Calculated properties

## cubic BaSbO₃ [Fm3̄m, no. 225], (110) slab
r2SCAN results
surface energy: 0.5 J/m²